First-principles data

Compound  Symmetry  Theory  Wavenumber of the most intense infrared band [cm⁻¹]  Integrated intensity of the strongest infrared absorption band [km/mol]  Summed IR intensity ΣI_IR [km/mol]  Highest polar longitudinal optical phonon frequency [cm⁻¹]
wurtzite-derived beryllium silicon nitride  -  r²SCAN  783  728  4583  1105
Ga2TeSe2  Cc  r²SCAN+rVV10 and r²SCAN  225  142  934  290
tetragonal MgAg2GeSe4  I-4, no. 82  r²SCAN+rVV10 and r²SCAN  287  449  1397  306
trigonal YLaTeO6  P-31c, no. 163  r²SCAN  393  1601  7505  709